Within r2SCAN+rVV10, a surface O atom (bonded to Hf, and to Ga of the adsorbate; accepting an H bond from O; level with the adsorbate-free surface's top heavy atom) beside the adsorbed product of the step O-H* + Ga(NMe2)3 → O-Ga(NMe2)2* + HNMe2 on hydroxylated monoclinic HfO2(-111), with 2.3 terminal OH and 2.3 bridging OH per nm² (coverage 0.76 per nm²) (remark: the product may have lower forms) is found to have an O–Hf bond length of 2.01 Å, an oxygen–gallium bond distance to the adsorbate of 1.82 Å and a H-to-acceptor distance in the hydrogen bond received from oxygen of 1.89 Å.